First-principles data

[DFT-r2SCAN] Co1 Ge2 Tm1 [Cmcm, orthorhombic], (131) slab, spin-restricted: workfunction = 4.26 eV
[G0W0 with spin-orbit coupling] MgTeO4 [P2/c]: calculated bandgap energy = 4.64 eV
[DFT-r2SCAN] KNa2PS4 [P-421c]: mass density = 2.20 g cm⁻³, crystal binding energy relative to isolated atoms = 3.39 eV/atom
[Ziman's formula (on r2SCAN's electron-phonon coupling, with PBEsol's spin-orbit correction)] Hf1 Nb6 Ta5 [Immm, orthorhombic]: r2SCAN phonon-limited temperature coefficient of resistivity α at room temperature with any correction for spin-orbit coupling = 0.351 % per K
[r2SCAN+U] Br2 Cu1 O6 [P21, monoclinic] (remark: the magnetic order is undecided): largest local moment = 0.73 Bohr magnetons, magnetic polarization J = 0.09 T, E(lowest non-FM order) − E(FM) = 0.0 meV per magnetic atom
[r2SCAN+U, with HSE06's ε∞] O9 Ti2 V4 [P-3c1, trigonal]: ω_max(Γ) with LO–TO splitting = 726 1/cm
[r2SCAN+U] Mo2 O13 V4 [P1, triclinic]: mass density = 4.25 g cm⁻³, E_hull (compound itself excluded from the hull) = 101 meV atom⁻¹
[DFT-HSE06] Gd5 S7 [C2/m, monoclinic]: calculated bandgap energy = 0.00 eV